Simulation summary

We ran PBEsol on a single Cu adatom on Cu(111) (remark: the same calculation in r2SCAN+rVV10 missed its lab check on barriers) and found that its lowest-barrier direction's hop activation energy is 0.059 eV.

When the reaction Ru(tmm)(CO)3 → Ru(tmm)(CO)2* + CO (Ru(tmm)(CO)3 = tricarbonyl(trimethylenemethane)ruthenium) at a full inhibitor layer of dichlorodimethylsilane (bound by SiMe2Cl2 + H* → SiC2H6Cl* + HCl; 2.6 per nm²), less one molecule per cell, on amorphous Si3N4 with 4.3 NH2 and 4.3 NH per nm² (1.16 nm² cell) is calculated with r2SCAN+rVV10 (remark: not checked against measurements; an unconfirmed saddle; its edge-sharing tetrahedra may be unusually reactive; one patch of a glass that a learned potential made; the slab has a lower form), the E_TS relative to the separated reactants is 1.27 eV, the activation barrier from the adsorbed state is 1.87 eV and the transition-state energy difference between the inhibited and uninhibited surfaces (inhibited − uninhibited, each at its best site) is 0.35 eV.

When a nickel atom occupying a tin lattice site in cassiterite (SnO₂) (neutral defects at 1e20 cm⁻³) is calculated with r2SCAN + T-matrix and Boltzmann transport (remark: this method missed its lab check), the κ_lat perpendicular to c at 300 K is 34.4 W/(m·K) and the c-axis lattice thermal conductivity κ_L at 300 K is 48.0 W/(m·K).

When an isolated pair of neutral Na and Se atoms (lowest electronic state found, relative to the separate atoms) is calculated with scalar-relativistic LDA (remark: not checked against measurements), the V(r = 1.8 Å) is 0.764 eV, the V(r = 2 Å) is -1.148 eV and the V(r = 2.2 Å) is -2.264 eV.

When the gas-phase ion-pair formation e⁻ + SiMe2Et → SiMe2⁻ + C2H5⁺ + e⁻ is calculated with PBE0-D3(BJ)//ωB97X-D3(BJ) (remark: not checked against measurements), the 0 K thermochemical limit for the reaction is 10.24 eV.

When interstitial hydrogen complexed with interstitial hydrogen in monoclinic ZrO₂ in P2₁/c, no. 14 (charge -1, spin 1/2, about C1 symmetry, nucleus: Zr with 7 O at 2.11 to 2.29 Å and 1 H at 2.40 Å, with the most spin) is calculated with PBEsol on HSE06 geometries (remark: this charge is never the stable one), the atomic spin population (Voronoi partitioning) is 0.287 electrons.

We ran r2SCAN+rVV10 on tetrakis(dimethylamido)titanium adsorbed on bare tungsten(110) (in-plane cell area 1.13 nm²) and found that its minimum Ti(molecule)–W(surface) distance is 2.88 Å, its minimum N(molecule)–W(surface) distance is 2.23 Å, its max. Δd/d_0 of the molecule's Ti-N bonds on adsorption is 11 % and its net charge of the adsorbed molecule by Bader charge analysis is -0.54 e.

When Si₃Ge:Sn (P-4m2, [Sn] = 1.9×10²⁰ cm⁻³, 1.56% of Ge sites) (atomically ordered alloy, neutral dopants on a regular lattice, r2SCAN cell of the dopant-free crystal, SOC off) is calculated with TASK on r2SCAN geometries (remark: not checked against measurements), the impurity scattering potential for electrons (rms matrix element times cell volume) at q = 0.40 Å⁻¹ and 0.20 eV from the conduction band edge is 2 eV Å³.

When the hcp Ru(0001) / RuSi(110) (CsCl type) junction (layers bottom-up, 15:8 surface cells, max. strain 0.8%, close-packed directions parallel) is calculated with PBEsol + Landauer transport (remark: the same calculation in r2SCAN missed its lab check on sharp joins of pure metals; an idealized interface), the Sharvin-corrected specific resistance is 4.21 fΩ m², the average reflection probability R for electrons incident from the lower Ru side is 89.4 %, the ⟨R⟩ from the top RuSi side is 59.2 % and the Landauer conductance per unit area is 0.1765 ×10¹⁵ S/m².

When an In atom (bonded to 6 O; 2.55 Å from the defect) at an O vacancy holding one H (charge +1; as H on metal; the missing O was bonded to 2 In and 2 Zn; nearest metals Zn at 1.8 Å, Zn at 1.9 Å, In at 2.0 Å, In at 2.6 Å and In at 3.7 Å) in amorphous In-Ga-Zn oxide (In:Ga:Zn = 4:2:3) is calculated with r2SCAN (remark: not checked against measurements; a learned potential made the glass; without the cell's charged background, about 0.2 eV higher per unit of positive charge; with the core hole its sign may differ), the initial-state contribution to the In 1s binding energy shift from the average over In atoms in the defect-free film is 0.31 eV and the In 1s BE shift (initial state only, same atom, defective minus pristine) is 0.21 eV.

We ran r2SCAN on a free-standing 1.47 nm diameter [111] nanowire of Au in Fm3̄m, no. 225 (69 atoms in one repeat length) and found that its fraction of bulk bonds broken in the ideal cut (bond cutoff 3.5 Å) is 20 % and its ratio of undercoordinated to total atoms N_uc/N_tot for the ideal bulk truncation is 61 %.

We ran r2SCAN on the fcc Cu(111) / about 5 Å of melt-quenched TiN / fcc Cu(111) junction (the lowest in energy of 3 small samples, listed from the bottom up, close-packed rows parallel, the two leads aligned) (remark: a learned potential made the glass; the film has reacted with the leads) and found that its q_Bader(Ti), interlayer average is 1.74 e and its q_Bader(N), interlayer average is -1.63 e.